CoNi<sub>2</sub>Si<sub>6</sub> [#71] / r2SCAN (remark: doubtful: it includes the strain energy of another functional's geometry) / formation enthalpy -0.4 eV per atom
(11-20)-oriented CdHgTe<sub>2</sub> surface [#160], t<sub>film</sub> = 6.9 Å / LAK / conduction band minimum below the vacuum level 3.8 eV